Calculated properties

orthorhombic Ru₂NiAgAl₆ intermetallic (space group Amm2) was studied in r2SCAN+rVV10, where its mean density of states in a window of roughly ±0.2 eV centred on EF equals 0.130 states/eV per atom.